product complex for the gas-phase ligand-exchange reaction AlH(CH3)2 + BBr3 → AlH(CH3)Br + BBr2CH3, singlet state by PW6B95-D3(BJ)//ωB97X-D3(BJ) (remark: not checked against measurements) -> enthalpy relative to the separated reactants at 298 K -237.5 kJ/mol
reactant complex of the gas-phase reaction Hf(CH3)2Cp2 + HOSiH2OSiH2OH → Hf(OSiH2OSiH2OH)(CH3)2Cp + CpH, singlet; path: direct proton transfer from the second OH; second reactant: a molecular model of a pair of neighbouring silanols; surface modeled: silica by PBE0-D3(BJ)//ωB97X-D3(BJ) (remark: not checked against measurements) -> enthalpy relative to the separated reactants at 298 K -30.7 kJ/mol
product complex of the gas-phase protolysis Ni(CH2CHCH2)Cp + CH3CH2OH → Ni(CH2CHCH2)(CH3CH2O) + CpH, singlet state by ωB97M-V//ωB97X-D3(BJ) (remark: not checked against measurements) -> enthalpy relative to the separated reactants at 298 K 58.1 kJ/mol
the reactant complex of the gas-phase protolysis AlCl3 + CH3SH → Al(CH3S)Cl2 + HCl, singlet by PBE0-D3(BJ)//ωB97X-D3(BJ) (remark: not checked against measurements) -> enthalpy relative to the separated reactants at 298 K -106.0 kJ/mol
prereaction complex for the ligand exchange TiH2Cl2(g) + BH3(g) → TiH3Cl(g) + BH2Cl(g), singlet state by ωB97M-V//ωB97X-D3(BJ) (remark: not checked against measurements) -> enthalpy relative to the separated reactants at 298 K -208.9 kJ/mol
product complex for the gas-phase ligand-exchange reaction Pt(CH2CHCH2)2 + SiCl(CH3)3 → Pt(CH2CHCH2)Cl + Si(CH2CHCH2)(CH3)3, singlet state by ωB97M-V//ωB97X-D3(BJ) (remark: not checked against measurements) -> enthalpy relative to the separated reactants at 298 K -14.1 kJ/mol
the reactant complex of the gas-phase protolysis In(CH3)F2 + HF → InF3 + CH4, singlet by PW6B95-D3(BJ)//ωB97X-D3(BJ) (remark: not checked against measurements) -> enthalpy relative to the separated reactants at 298 K -57.2 kJ/mol
prereaction complex for the ligand exchange Ta(CH3)2Cl3(g) + Al(CH3)3(g) → Ta(CH3)3Cl2(g) + Al(CH3)2Cl(g), singlet state by PBE0-D3(BJ)//ωB97X-D3(BJ) (remark: not checked against measurements) -> enthalpy relative to the separated reactants at 298 K -31.2 kJ/mol
product complex of the gas-phase protolysis Rh(EtCp)(chd) + PH3 → Rh(PH2)(chd) + EtCpH, singlet; EtCpH: 1-ethylcyclopentadiene, chd: 1,3-cyclohexadiene by r²SCAN-D4//ωB97X-D3(BJ) (remark: not checked against measurements) -> enthalpy relative to the separated reactants at 298 K 25.7 kJ/mol
gas-phase pre-insertion complex of Ta(CH3)3Cl2 and GeH2 leading to Ta(GeH2CH3)(CH3)2Cl2, singlet state by r²SCAN-D4//ωB97X-D3(BJ) (remark: not checked against measurements) -> enthalpy relative to the separated reactants at 298 K -96.8 kJ/mol
the reactant complex of the gas-phase addition MoO2Br2 + SiH3N(CH3)2 → MoO(N(CH3)2)(SiH3O)Br2, singlet by PBE0-D3(BJ)//ωB97X-D3(BJ) (remark: not checked against measurements) -> enthalpy relative to the separated reactants at 298 K -53.2 kJ/mol
reactant complex of the gas-phase abstraction Ir(Me-amd)(CO)2 + NH2 → Ir(CH3NC(CH3)NCH2)(CO)2 + NH3, doublet; Me-amd: N,N'-dimethylacetamidinate by PW6B95-D3(BJ)//ωB97X-D3(BJ) (remark: not checked against measurements) -> enthalpy relative to the separated reactants at 298 K -40.5 kJ/mol
the reactant complex of the gas-phase addition WOF4 + HCOOH → W(HCOO)(OH)F4, singlet by r²SCAN-D4//ωB97X-D3(BJ) (remark: not checked against measurements) -> enthalpy relative to the separated reactants at 298 K -58.7 kJ/mol
the reactant complex of the gas-phase protolysis Ta(CH3O)4(NH2) + NH3 → Ta(CH3O)3(NH2)2 + CH3OH, singlet by r²SCAN-D4//ωB97X-D3(BJ) (remark: not checked against measurements) -> enthalpy relative to the separated reactants at 298 K -51.3 kJ/mol
the reactant complex of the gas-phase abstraction Co(tmeda)Cl2 + OH → Co(CH3N(CH2)CH2CH2N(CH3)CH3)Cl2 + H2O, triplet; tmeda: tetramethylethylenediamine by r²SCAN-D4//ωB97X-D3(BJ) (remark: not checked against measurements; spin-contaminated) -> enthalpy relative to the separated reactants at 298 K -182.1 kJ/mol
product complex for the gas-phase ligand-exchange reaction MoCl5 + In(CH3)3 → Mo(CH3)Cl4 + In(CH3)2Cl, S = 1/2 by PBE0-D3(BJ)//ωB97X-D3(BJ) (remark: not checked against measurements) -> enthalpy relative to the separated reactants at 298 K -154.2 kJ/mol
the product complex of the gas-phase ligand exchange Mo(CH2CHCH2)Cp(CO)2 + SiH2Cl2 → MoHCp(CO)2 + SiHCl2CH2CHCH2, singlet by ωB97M-V//ωB97X-D3(BJ) (remark: not checked against measurements) -> enthalpy relative to the separated reactants at 298 K -39.0 kJ/mol
prereaction complex for the ligand exchange Ta(CH3)2Br3(g) + Al(CH3)3(g) → Ta(CH3)3Br2(g) + Al(CH3)2Br(g), singlet state by r²SCAN-D4//ωB97X-D3(BJ) (remark: not checked against measurements) -> enthalpy relative to the separated reactants at 298 K -28.5 kJ/mol
the product complex of the gas-phase protolysis PtF6 + CH3CH(CH3)OH → Pt(CH3CH(CH3)O)F5 + HF, triplet by PBE0-D3(BJ)//ωB97X-D3(BJ) (remark: not checked against measurements; strong spin-orbit coupling is left out) -> enthalpy relative to the separated reactants at 298 K -179.2 kJ/mol
an intermediate of the gas-phase ligand exchange RhHCl2 + BH3 → RhH2Cl + BH2Cl, triplet, with both the old and the new bonds, off the path by r²SCAN-D4//ωB97X-D3(BJ) (remark: not checked against measurements) -> enthalpy relative to the separated reactants at 298 K -141.3 kJ/mol
intermediate in the gas-phase ligand-exchange reaction MoO2I2 + BCl3 → MoO2ClI + BCl2I, total spin 0, having both the existing and the new bonds by PBE0-D3(BJ)//ωB97X-D3(BJ) (remark: not checked against measurements) -> enthalpy relative to the separated reactants at 298 K 37.1 kJ/mol
product complex of the gas-phase reaction MoH2Cp2 + Si(OH)3(Si(OH)3) → MoH(Si(OH)3)Cp2 + SiH(OH)3, singlet; second reactant: a molecular model of an oxygen vacancy, which is an Si-Si bond; surface modeled: silica by r²SCAN-D4//ωB97X-D3(BJ) (remark: not checked against measurements) -> enthalpy relative to the separated reactants at 298 K -101.2 kJ/mol
product complex for the gas-phase ligand-exchange reaction PtCl2(CO)2 + Ga(CH3)3 → Pt(CH3)Cl(CO)2 + Ga(CH3)2Cl, singlet state by PW6B95-D3(BJ)//ωB97X-D3(BJ) (remark: not checked against measurements) -> enthalpy relative to the separated reactants at 298 K -143.2 kJ/mol
the product complex of the gas-phase abstraction Sb(N(CH3)2)3 + O → Sb(CH3NCH2)(N(CH3)2)2 + OH, triplet by r²SCAN-D4//ωB97X-D3(BJ) (remark: not checked against measurements) -> enthalpy relative to the separated reactants at 298 K -251.2 kJ/mol